{"compound": "GaP", "space_group": "F4̄3m", "system": "helium interstitial at an intrinsic-type stacking fault with (111) fault plane, defect charge of 0", "method": "r²SCAN (VASP)", "Q_Bader(He), lowest-energy fault site [e]": -0.1, "distance from He to its nearest Ga neighbour at the most energetically favourable site in the fault [Å]": 2.521, "QTAIM charge of He at a site remote from the fault [e]": -0.1, "d_min(He–Ga) far from the fault [Å]": 2.413, "relaxation volume far from the fault [Å³]": 3.8}